Nb₅Se₈ (niobium selenide) (C2/m, monoclinic) by r²SCAN+rVV10 => exfoliation energy 27.5 meV/Å², exfoliation energy 44 meV/atom, layer states at Fermi level 0.35 per eV per atom, layer work function 5.72 eV, layer thickness between outermost nuclei 10.07 Å
SnAs₂Se₄ (R3̄m, rhombohedral) by r²SCAN+rVV10 => exfoliation energy 20.6 meV/Å², exfoliation energy 38 meV/atom, layer ionisation energy 5.29 eV
Cu₂CrS₄ (copper chromium sulfide) (I4̄2m, tetragonal) by r²SCAN+rVV10 => exfoliation energy 21.7 meV/Å², exfoliation energy 84 meV/atom, layer ionisation energy 5.57 eV, layer electron affinity 5.11 eV
Mn₂SCl₂ (P3̄m1, trigonal) by r²SCAN+rVV10 => exfoliation energy 14.5 meV/Å², exfoliation energy 34 meV/atom, layer ionisation energy 6.61 eV, layer electron affinity 4.14 eV
NaAg₂IrBr₈ (sodium silver iridium bromide) (P1̄, triclinic) by r²SCAN+rVV10 => exfoliation energy 15.1 meV/Å², exfoliation energy 68 meV/atom, layer ionisation energy 6.62 eV
Mn₂PdO₆ (manganese palladium oxide) (C2/m, monoclinic) by r²SCAN+U+rVV10 => exfoliation energy 22.7 meV/Å², exfoliation energy 56 meV/atom, layer ionisation energy 8.42 eV, layer electron affinity 6.15 eV
RhTeI (C2/m, monoclinic) by r²SCAN+rVV10 => exfoliation energy 17.7 meV/Å², exfoliation energy 80 meV/atom, layer ionisation energy 5.39 eV
GaSnTe (gallium tin telluride) (R3̄m, rhombohedral) by r²SCAN+rVV10 => exfoliation energy 15.1 meV/Å², exfoliation energy 40 meV/atom, exfoliation energy from a better stacking 15.8 meV/Å², layer work function 4.40 eV, layer thickness between outermost nuclei 8.65 Å
Zr₂TaS₆ (zirconium tantalum sulfide) (C2/m, monoclinic) by r²SCAN+rVV10 => exfoliation energy 20.0 meV/Å², exfoliation energy 73 meV/atom, exfoliation energy from a better stacking 20.3 meV/Å², layer states at Fermi level 0.29 per eV per atom, layer work function 5.33 eV
V3TeI4Br3 (P1) by r²SCAN+U+rVV10 => exfoliation energy 13.8 meV/Å², exfoliation energy 66 meV/atom, layer ionisation energy 6.03 eV
RhBi₂Se₄Br (C2/m, monoclinic) by r²SCAN+rVV10 => exfoliation energy 36.6 meV/Å², exfoliation energy 211 meV/atom, layer ionisation energy 5.34 eV
As₂Se₃ (P1̄, triclinic) by r²SCAN+rVV10 => exfoliation energy 18.3 meV/Å², exfoliation energy 101 meV/atom, layer step in vacuum level 0.02 eV, layer thickness between outermost nuclei 2.73 Å
AgHgBr₃ (silver mercury bromide) (Cmc2₁, orthorhombic) by r²SCAN+rVV10 => exfoliation energy 12.9 meV/Å², exfoliation energy 38 meV/atom, layer ionisation energy 6.54 eV, layer electron affinity 5.13 eV
Mg₃In₂F₈ (magnesium indium fluoride) (C2/m, monoclinic) by r²SCAN+rVV10 => exfoliation energy 11.7 meV/Å², exfoliation energy 28 meV/atom, layer ionisation energy 6.26 eV, layer electron affinity 1.80 eV
AlTa₂Te₄ (aluminum tantalum telluride) (P2₁/c, monoclinic) by r²SCAN+rVV10 => exfoliation energy 20.7 meV/Å², exfoliation energy 78 meV/atom, layer states at Fermi level 0.43 per eV per atom, layer work function 4.84 eV, layer thickness between outermost nuclei 3.67 Å
LiBrF₆ (C2/m, monoclinic) by r²SCAN+rVV10 => exfoliation energy 14.0 meV/Å², exfoliation energy 41 meV/atom, layer ionisation energy 9.30 eV, layer electron affinity 5.33 eV
NiAlTe (nickel aluminum telluride) (R3m, rhombohedral) by r²SCAN+rVV10 => exfoliation energy 23.7 meV/Å², exfoliation energy 56 meV/atom, layer states at Fermi level 0.30 per eV per atom, layer step in vacuum level 0.06 eV, layer thickness between outermost nuclei 5.16 Å
LiPb2BiO4 (Pmmn) by r²SCAN+rVV10 => exfoliation energy 16.5 meV/Å², exfoliation energy 64 meV/atom, exfoliation energy from a better stacking 21.1 meV/Å², layer step in vacuum level 0.53 eV
Ca(NH₂SO₃)₂·4H₂O (C2/c, monoclinic) by r²SCAN+rVV10 => exfoliation energy 30.1 meV/Å², exfoliation energy 49 meV/atom, exfoliation energy without relaxing the layer 39.2 meV/Å², layer ionisation energy 6.72 eV
Ca₂PoI₂ (P3̄m1, trigonal) by r²SCAN+rVV10 => exfoliation energy 10.6 meV/Å², exfoliation energy 38 meV/atom, layer ionisation energy 5.89 eV
C₈H₁₁FeO₅ (P2₁/m, monoclinic) by r²SCAN+rVV10 => exfoliation energy 17.4 meV/Å², exfoliation energy 20 meV/atom, layer ionisation energy 5.40 eV, layer electron affinity 3.72 eV
Y₇C₃OI₆ (Pmma, orthorhombic) by r²SCAN+rVV10 => exfoliation energy 12.0 meV/Å², exfoliation energy 31 meV/atom, layer states at Fermi level 0.22 per eV per atom, layer work function 3.95 eV, layer thickness between outermost nuclei 8.60 Å
CoCrS₂ (cobalt chromium sulfide) (P4̄m2, tetragonal) by r²SCAN+rVV10 => exfoliation energy 21.5 meV/Å², exfoliation energy 76 meV/atom, layer states at Fermi level 0.23 per eV per atom, layer band overlap 0.50 eV
Ba-Sr-Ga compound BaSrGa (I4mm, tetragonal) by r²SCAN+rVV10 => exfoliation energy 41.3 meV/Å², exfoliation energy 222 meV/atom, layer states at Fermi level 0.50 per eV per atom, layer step in vacuum level 0.05 eV, layer thickness between outermost nuclei 3.66 Å